First-principles data

crystal & case & functional & remark & result \\
\hline
an O vacancy near the interface of SiO2 on the polar faces of Al0.25Ga0.75N & 1.1 Å into the amorphous SiO2 from interface 2, the N face, (000-1), of Al0.25Ga0.75N against SiO2, total charge 0, reaction: Si-Si + H2O → Si-OH + H-Si & r²SCAN & one path at one site in one model; the bonds that change differ from those named; an end point may not be fully relaxed; the reactants have a lower arrangement; not checked against measurements & initial-state energy on the reaction path, measured from the bare neutral site and isolated H₂O -0.37 eV \\
O vacancy near the interface of HfO2/SiO2 on Si(001) (model 2) & 0.5 Å into the Si from interface 1, the upper (001) face of Si against SiO2, total charge 0, reaction: Si-Si + H2O → Si-OH + H-Si & HISS & one path at one site in one model; not checked against measurements & initial-state energy on the reaction path, measured from the bare neutral site and isolated H₂O -0.29 eV; E_TS relative to neutral site + H₂O(g) 1.24 eV; relative energy of the final state (zero: separated neutral site and H₂O gas molecule) -0.61 eV \\